First-principles data

compound & symmetry & method & result \\
\hline
rhombohedral Ba₃BiO₆ & R3̄ & r²SCAN & absolute local spin moment on O including SOC 0.16 μ_B; total spin magnetic moment with spin-orbit coupling 1.00 μB per formula unit \\
trigonal ScCrI₆ & P3̄1m & r2SCAN+U+rVV10 & absolute local spin moment on Cr including SOC 3.20 μ_B \\
CaMnI4 & C2/m & r2SCAN+U+rVV10 & absolute local spin moment on Mn including SOC 4.65 μ_B \\
orthorhombic Fe₅NiPt₄ & Pmmm & r²SCAN & absolute local spin moment on Ni including SOC 0.85 μ_B; absolute local spin moment on Pt including SOC 0.41 μ_B; total spin magnetic moment with spin-orbit coupling 17.99 μB per formula unit \\
monoclinic GdAt₂Br & C2/m & r2SCAN+rVV10 & absolute local spin moment on Gd including SOC 6.95 μ_B \\
trigonal BiNiPoO₆ & P3̄1c & r2SCAN+U & absolute local spin moment on Ni including SOC 1.63 μ_B \\
hexagonal Hf₃Zr₃VBi₂ & P6̄2m & r²SCAN & absolute local spin moment on V including SOC 1.15 μ_B \\
tetragonal AgPtF₄ & I4/mcm & r²SCAN & absolute local spin moment on Pt including SOC 0.43 μ_B \\
K5Np3O12 & P-62m & r²SCAN & absolute local spin moment on Np including SOC 0.52 μ_B; total spin magnetic moment with spin-orbit coupling 1.78 μB per formula unit \\
cubic Fr₂NaCrCl₆ & Fm3̄m & r2SCAN+U+rVV10 & absolute local spin moment on Cr including SOC 2.75 μ_B \\
orthorhombic Y₆CoIr & Pmc2₁ & r²SCAN & absolute local spin moment on Co including SOC 1.04 μ_B \\
PbFe3(P2O7)2 & P21/c & r2SCAN+U & absolute local spin moment on Fe including SOC 3.49 μ_B \\
cubic Ba₂MnUO₆ & Fm3̄m & r2SCAN+U & absolute local spin moment on Mn including SOC 4.16 μ_B; absolute local spin moment on U including SOC 0.20 μ_B; total spin magnetic moment with spin-orbit coupling 4.98 μB per formula unit \\
tetragonal V₄Pd₅Pt₄ & I4/m & r²SCAN & absolute local spin moment on V including SOC 1.48 μ_B \\
ScTl & P4/mmm & r²SCAN & absolute local spin moment on Sc including SOC 0.42 μ_B \\
monoclinic YbV(AsO₄)₂ & C2/m & r2SCAN+U & absolute local spin moment on Yb including SOC 0.68 μ_B; absolute local spin moment on V including SOC 1.38 μ_B; total spin magnetic moment with spin-orbit coupling 1.09 μB per formula unit \\
TiFeIr4Zn2 & P4/mmm & r²SCAN & absolute local spin moment on Fe including SOC 3.40 μ_B; absolute local spin moment on Ir including SOC 0.27 μ_B; total spin magnetic moment with spin-orbit coupling 4.29 μB per formula unit \\
MnPt2Cu & I4/mmm & r²SCAN & absolute local spin moment on Mn including SOC 3.94 μ_B \\
triclinic TlMnGe₂Br₈ & P1̄ & r2SCAN+U+rVV10 & absolute local spin moment on Mn including SOC 4.00 μ_B; total spin magnetic moment with spin-orbit coupling 4.01 μB per formula unit \\
orthorhombic NiP₂TeO₉ & Pnma & r2SCAN+U & absolute local spin moment on Ni including SOC 1.72 μ_B \\
monoclinic TlRuH₂F₈ & C2/m & r2SCAN+rVV10 & absolute local spin moment on Ru including SOC 1.60 μ_B \\
Cu2MnPaO6 & P1 & r2SCAN+U & absolute local spin moment on Cu including SOC 0.60 μ_B; absolute local spin moment on Mn including SOC 3.33 μ_B \\
monoclinic K₃NpCl₆ & P2₁/c & r2SCAN+U & absolute local spin moment on Np including SOC 3.58 μ_B; total spin magnetic moment with spin-orbit coupling 3.88 μB per formula unit \\
LuPuO4 & P4/mmm & r²SCAN & absolute local spin moment on Pu including SOC 2.75 μ_B; total spin magnetic moment with spin-orbit coupling 2.86 μB per formula unit \\
trigonal EuPdTeO₆ & P312 & r²SCAN & absolute local spin moment on Eu including SOC 6.26 μ_B; absolute local spin moment on Pd including SOC 0.35 μ_B; total spin magnetic moment with spin-orbit coupling 6.98 μB per formula unit \\
AuSO4 & C2/c & r²SCAN & absolute local spin moment on Au including SOC 0.51 μ_B \\
trigonal CsGaUBr₆ & P3̄1c & r2SCAN+U & absolute local spin moment on U including SOC 1.86 μ_B; total spin magnetic moment with spin-orbit coupling 1.90 μB per formula unit \\
tetragonal CrIrSbO₆ & P4₂nm & r2SCAN+U & absolute local spin moment on Cr including SOC 2.38 μ_B; absolute local spin moment on Ir including SOC 0.38 μ_B; total spin magnetic moment with spin-orbit coupling 2.07 μB per formula unit \\
monoclinic Tl₂MnI₂Br₄ & C2/m & r2SCAN+U+rVV10 & absolute local spin moment on Mn including SOC 3.87 μ_B; absolute local spin moment on I including SOC 0.24 μ_B; total spin magnetic moment with spin-orbit coupling 3.10 μB per formula unit \\
orthorhombic TaMnRuPt & Pmmm & r²SCAN & absolute local spin moment on Mn including SOC 3.62 μ_B \\
InPuVCl6 & P-31c & r2SCAN+U & absolute local spin moment on Pu including SOC 4.56 μ_B; absolute local spin moment on V including SOC 2.50 μ_B \\
orthorhombic LiPb₂US₅ & Cmc2₁ & r2SCAN+rVV10 & absolute local spin moment on U including SOC 1.06 μ_B \\